First-principles data

amorphous Ga-Zn oxide (Ga:Zn = 5:1), O atom (bonded to 4 Ga at 1.96 to 2.15 Å), defect-free, quenched sample 3 | r2SCAN (remark: such values missed their lab check; a learned potential made the glass) | C_Q (e²qQ/h) of ¹⁷O 1.86 MHz | quadrupolar asymmetry 0.65
amorphous ternary oxide containing indium and gallium in a mole ratio of 1 to 5, O atom (bonded to 1 In and 2 Ga; 2.95 Å from the defect) at an O vacancy (charge 0; the missing O was bonded to 1 In and 2 Ga; nearest metals In at 1.4 Å, Ga at 1.5 Å, Ga at 2.5 Å, In at 3.4 Å and Ga at 3.6 Å) | HSE06 on r²SCAN geometries (remark: such values missed their lab check; a learned potential made the glass) | C_Q (e²qQ/h) of ¹⁷O 5.57 MHz
amorphous ternary oxide containing gallium and zinc in a mole ratio of 1 to 1, O atom (bonded to 2 Ga and 2 Zn at 1.92 to 2.08 Å), pristine, quenched model 3 | HSE06 on r²SCAN geometries (remark: such values missed their lab check; a learned potential made the glass) | C_Q (e²qQ/h) of ¹⁷O 3.12 MHz
amorphous In-Ga-Zn oxide (In:Ga:Zn = 3:2:1), O atom (bonded to 2 In and 2 Zn at 2.03 to 2.23 Å), defect-free, quenched sample 5 | HSE06 on r²SCAN geometries (remark: such values missed their lab check; a learned potential made the glass) | C_Q (e²qQ/h) of ¹⁷O -3.70 MHz